Simulation summary

Crystal; Space group; Theory; Shortest distance from Si to its first shell of neighbours [Å]; Longest distance from Si to its first shell of neighbours [Å]
monoclinic MnSiN₂; Cm, no. 8; GGA-PBEsol; 1.706; 1.763
monoclinic ordered Ge₀.₄Si₀.₆; C2/m, no. 12; GGA-PBEsol; 2.353; 2.409
Ni4GeSi3; Pm; GGA-PBE; 2.281; 2.741
monoclinic ordered Sn₀.₆₂₅Si₀.₃₇₅; Cm, no. 8; r²SCAN; 2.586; 2.668
monoclinic Ti₂PdNiSi₄; Pm, no. 6; GGA-PBEsol; 2.362; 2.913
monoclinic SnSi₄C; Cm, no. 8; GGA-PBE; 1.879; 2.607
monoclinic ordered Ge₀.₆₂₅Si₀.₃₇₅; Cm, no. 8; GGA-PBE; 2.398; 2.459
monoclinic W₂MoGe₃Si₃; Cm, no. 8; GGA-PBE; 2.575; 2.753
SnSiSe4; C2; GGA-PBEsol; 2.266; 2.301
monoclinic PdNi₃Ge₂Si₂; Pm, no. 6; GGA-PBEsol; 2.294; 2.837
ZrTiSiGe; Pm; LDA; 2.468; 2.908